Computed values

Calculations on a chemically disordered alloy of La0.5Dy1.5O3 (Ia-3) with DFT (r2SCAN) yield a volume of 15.7 Å³/atom. Calculations on RbTl2PaCl8 (P2/m) with r2SCAN+rVV10 yield a volume of 33.1 Å³/atom. With r2SCAN+rVV10, we obtain for WSeS (P-3m1) a volume of 19.4 Å³/atom. With DFT (r2SCAN), we obtain for a chemically disordered alloy of Pt0.75Rh0.25 (Fm-3m) a volume of 14.9 Å³/atom. Calculations on a chemically disordered alloy of Sn0.879Zr0.121Se2 (P-3m1) with r2SCAN+rVV10 yield a volume of 26.4 Å³/atom. With r2SCAN+U, we obtain for a chemically disordered alloy of Y0.5Ca0.5TiO3 (Pnma) a volume of 11.4 Å³/atom. With r2SCAN+rVV10, we obtain for PdTe5 (P2/m) a volume of 28.6 Å³/atom. With DFT (r2SCAN), we obtain for a chemically disordered alloy of Zn0.891Cd0.109S (F-43m) a volume of 20.1 Å³/atom. With DFT (r2SCAN), we obtain for stannite-type CZGeS a volume of 18.5 Å³/atom. Calculations on a chemically disordered alloy of IrAl0.233Sc0.767 (Pm-3m) with DFT (r2SCAN) yield a volume of 15.8 Å³/atom. Calculations on Ca4Ag3Bi (R-3m) with DFT (r2SCAN) yield a volume of 26.8 Å³/atom. With r2SCAN+rVV10, we obtain for KPu3Br8 (Pm-3m) a volume of 31.9 Å³/atom.